a Si3≡Si• dangling bond near the HfSiO₄/Si(001) interface (0.5 Å into the Si from interface 2, the lower (001) face of Si against HfSiO4, total charge 0, reaction: Si-H + HF → Si-F + H2) was studied in HISS (remark: one path at one site in one model; not checked against measurements), where its ΔEIS relative to a lone neutral passivated DB and HF gas equals -0.19 eV, its E(TS) w.r.t. isolated passivated site (q = 0) + gas-phase HF equals 1.45 eV, its EFS relative to isolated neutral passivated site + HF(g) equals -0.64 eV and its reaction energy referenced to isolated reactants, with the products fully separated equals -0.82 eV.
a N3≡Ga• dangling bond near the SiO₂/Al₀.₂₅Ga₀.₇₅N polar-face interfaces (0.6 Å into the Al0.25Ga0.75N from interface 1, the metal face, (0001), of Al0.25Ga0.75N against SiO2, total charge 0, reaction: among the atoms of Ga-H + HF, a step that breaks Ga-H and F-H and forms Al-F and H-H) was studied in RPBE (remark: one path at one site in one model; an end point may not be fully relaxed; the path dips below its start; not checked against measurements), where its ΔEIS relative to a lone neutral passivated DB and HF gas equals 0.06 eV.